DFT results

Ga4AlAs5 (space group R3m), neutral Ga monovacancy (site 3 of 4), 30-atom supercell, elemental reference states
functional: MACE-MPA-0 (machine-learned potential)
defect formation enthalpy ΔH_f: 2.75 eV

GaAlSb2 (space group P3m1), neutral Sb on the Ga site (site 2 of 3), 36-atom supercell, elemental reference states
functional: PBE+D3(BJ)
remark: doubtful: it includes the strain energy of another functional's geometry
defect formation enthalpy ΔH_f: 1.73 eV

Ga2AlPAs2 (space group P3m1), neutral As on the Ga site (next to 4 As), 24-atom supercell, elemental reference states
functional: PBEsol+D3(BJ)
remark: doubtful: it includes the strain energy of another functional's geometry
defect formation enthalpy ΔH_f: 2.04 eV

Sb2STe2 (space group P1), neutral Te on the Sb site (site 3 of 6), 30-atom supercell, elemental reference states
functional: PBE+D3
remark: doubtful: it includes the strain energy of another functional's geometry
defect formation enthalpy ΔH_f: 0.93 eV

Sr3P4 (space group P1), neutral Sr monovacancy (site 2 of 2), 28-atom simulation cell, P-rich chemical potentials
functional: r²SCAN
defect formation enthalpy ΔH_f: 1.93 eV

NaPd3O4 (space group Pm-3n), neutral Na on the Pd site, 32-atom supercell, elemental reference states
functional: PET-MAD-S 1.6 (machine-learned potential)
defect formation enthalpy ΔH_f: -0.21 eV

Ba3CdF8 (space group Pm), neutral Ba monovacancy (site 1 of 3), 24-atom supercell, elemental reference states
functional: GGA-PBEsol
defect formation enthalpy ΔH_f: 12.58 eV

ceria (CeO2), neutral O monovacancy, 24-atom simulation cell, Ce-rich chemical potentials
functional: GGA-PBE
defect formation enthalpy ΔH_f: -1.69 eV